Calculated properties

formula & space group & case & theory & minimum principal value of the onsite force-constant tensor Φ$_{ii}$ of the titanium atom [eV/Å²] & on-site IFC of Ti (intermediate axis) [eV/Å²] & largest eigenvalue of the on-site force-constant matrix of Ti [eV/Å²] \\
\hline
4H-SiC & P63mc & Ti on C's site, 4H polytype, hexagonal (h) C site, charge +1, 1 unpaired electron, Ti relaxed off the site, like an interstitial beside a vacancy & r2SCAN meta-GGA & 19.9 & 29.9 & 30.1 \\